compound	symmetry	system	functional	result
Co2Pd7Ni5	P3m1	Ag substituting for Ni (site 5 of 5), 20% Ag	OFR2	electronic DOS in a window of about ±0.4 eV centered on the Fermi energy 1.254 states/eV per atom; electron spin polarization in an energy window around E_F -58.53 %; total spin magnetic moment of the cell 8.647 Bohr magnetons; maximum local spin moment 2.061 Bohr magnetons
Ag2S3Sb	Imm2	-	r2SCAN meta-GGA	average volume per atom 24.1 Å³ per atom